Computed values

Q: What does DFT-r2SCAN give for a beryllium–scandium defect pair (Be_Si–Sc_Si) in 4H-SiC in No. 186 (remark: Be_Si–Sc_Si can rearrange into a lower defect)?
A: The complex binding energy for (Be_Si-Sc_Si) (q = 0) from Be_Si (q = 0) + Sc_Si (q = 0) (> 0 is attractive) is 0.60 eV, the complex binding energy for (Be_Si-Sc_Si) (q = -1) from Be_Si (q = -1) + Sc_Si (q = 0) (> 0 is attractive) is 0.64 eV, the complex binding energy for (Be_Si-Sc_Si) (q = -2) from Be_Si (q = -1) + Sc_Si (q = -1) (> 0 is attractive) is 0.10 eV and the complex binding energy for (Be_Si-Sc_Si) (q = -3) from Be_Si (q = -2) + Sc_Si (q = -1) (> 0 is attractive) is -0.81 eV.

Task: estimate the DFT-r2SCAN result for a dilute Nb impurity in Sc₂Rh₅ZnB₂ in No. 127 (remark: it replaces Sc; with a chemical potential of -2.9 eV for the replaced atom).
Answer: enthalpy of solution from the pure element -1.43 eV

Task: estimate the r2SCAN+rVV10 result for the BaGa₂Sb₂(201) surface in No. 62 (Sb termination above Ba and Ga).
Answer: out-of-plane displacement of outer antimony atoms (positive away from the slab centre) 0.10 Å

Q: What does DFT-HSE06 give for an aluminum–chlorine defect pair (Al_Zr–Cl_O) in baddeleyite (ZrO₂)?
A: The complex binding energy for (Al_Zr-Cl_O) (q = 0) from Al_Zr (q = -1) + Cl_O (q = +1) (> 0 is attractive) is 1.77 eV and the complex binding energy for (Al_Zr-Cl_O) (q = -1) from Al_Zr (q = -1) + Cl_O (q = 0) (> 0 is attractive) is 1.55 eV.